formula & space group & case & theory & remark & result \\
\hline
monoclinic Zr$_{3}$ScIr$_{6}$In$_{4}$ & Pm, monoclinic & - & DFT (r2SCAN) & - & density 12.19 g/cc; average nearest-neighbor distance 2.736 angstrom; unit-cell parameter a 7.771 angstrom; cell parameter along the b axis 4.560 angstrom; cell parameter along the c axis 7.888 angstrom; angle β between the conventional lattice vectors a and c 109.7 deg \\
tetragonal MgCu$_{2}$SiTe$_{4}$ & I$\bar{4}$2m, tetragonal & $\mathrm{Ge_{Si}}$ defect, 1 out of 4 & r²SCAN+rVV10+SOC & doubtful: it includes the strain energy of another functional's geometry & ΔE$_{sub}$ 0.0 eV \\